Calculated properties

crystal; symmetry; method; highest ²⁰⁹Bi NQR frequency [MHz]
BiSiF6; R32, #155; r2SCAN+rVV10; 409.1
Au2BiP2; C2/m, #12; r2SCAN+rVV10; 59.9
BiHF6; P2_1, #4; r2SCAN+rVV10; 114.4
BiHfCl6; P-1, #2; r2SCAN+rVV10; 259.0
BiCH3Cl2; Cm; r²SCAN; 312.8